Task: estimate the DFT (PBEsol) result for Fe substituting for Mn in Hf2CrMn3 in R-3m (1 in 12).
Answer: substitution energy E_sub -0.10 eV

Q: What does HISS give for the (100) surface of Cs2OsO2Cl4 in I4/mmm (7.2 Å film)?
A: The computed VBM–CBM gap is 4.25 eV.

Q: What does TASK give for a (100)-oriented surface of NaLiTe in Pnma, No. 62 (11.4 Å thick film)?
A: The ionisation energy is 5.61 eV.

Task: estimate the TASK result for a neutral Cl-on-Au antisite defect in Rb2CuAuCl6 in I4/mmm, No. 139 (simulation box of 40 atoms) (remark: doubtful).
Answer: highest spin moment of any atom 0.295 μB

Q: What does HSE06 hybrid DFT give for Au incorporated on the Rh sublattice in HfRh2Ga in P4/mmm, No. 123 (site fraction 1/16)?
A: The electronic density of states near the Fermi level (within about 0.4 eV) is 0.377 states/eV per atom.

Q: What does r2SCAN+rVV10+SOC give for a two-dimensional (2D) nanosheet of WSTe in R3m, No. 160 (2 layers thick) (remark: doubtful)?
A: The ionisation energy is 3.68 eV.

Task: estimate the SG4 result for Al3TeSe3 in Pm, No. 6 (remark: doubtful: it includes the strain energy of another functional's geometry).
Answer: formation enthalpy -0.59 eV atom⁻¹

Q: What does DFT (PBEsol) give for a neutral N-on-As antisite (site 2 of 3) in Ga8NAs7 in R3 (32-atom cell, from the pure elements)?
A: The formation enthalpy is -0.06 eV.

Q: What does MACE-MPA-0 (machine-learned potential) give for a neutral Zn-site vacancy in ZnAl in P4/nmm, No. 129 (Zn-rich case, periodic cell with 32 atoms)?
A: The formation enthalpy is 0.31 eV.

Task: estimate the PBEsol+DMFT result for LaFeIrSi2 in I-4m2, No. 119.
Answer: maximum long-time d-shell magnetic moment in the paramagnetic phase 0.262 μB, maximum short-time (τ = 0) d-shell moment 1.725 μB and QP mass enhancement 1.227

Q: What does DFT (PBEsol) give for a (100)-oriented surface of Si7C in I-42m, No. 121 (12.9 Å thick film)?
A: The surface energy is 1.71 J/m2.

Task: estimate the TASK result for Ga substituting for Ta in 2H-TaSe2 in P63/mmc (1 in 8) (remark: doubtful: the cells may differ in a second way, such as a distortion that only some of them made, so their differences needn't come from the stated change).
Answer: electronic density of states near the Fermi level (within about 0.4 eV) 0.370 states/eV per atom